DFT results

| Compound | System | Method | Remark | Cross section at the 1st of 3 maxima in the O K-edge NEXAFS spectrum [Mb] | O K-edge XANES peak height (absolute cross section, 2nd of 3 peaks) [Mb] | σ_abs at the 3rd of 3 O K-edge peaks [Mb] |
|---|---|---|---|---|---|---|
| low-density a-InGaZnO₄ model with ρ = 5.24 g·cm⁻³ | O atom (neighbours Ga at 1.85 Å (which has 4 O), Ga at 1.86 Å (4 O), In at 2.14 Å (5 O)), quenched structure 7, no defects, broadening of 1 eV, energy axis shifted so the ZnO peak matches experiment | r2SCAN with a full core hole | not checked against measurements; a learned potential made the glass | 1.01 | 0.57 | 0.34 |